3C-silicon carbide, +2% biaxial strain in the (001) plane, other dimensions held
functional: GFN1-xTB (tight binding)
strain energy: 12.76 meV per atom
mean in-plane stress σ∥ (positive = tensile): 8.718 GPa

MnFeCo (space group P3m1)
functional: PBEsol
formation energy from the elements: 0.03 eV atom⁻¹

ordered Hf0.375Zr0.625N (space group P-6m2)
functional: LDA
average volume per atom: 11.4 A^3/atom

HfZrTiN3 (space group P-6m2), -1% biaxial strain in the (0001) plane
functional: PBE
εzz (z normal to the (0001) plane): 0.409 %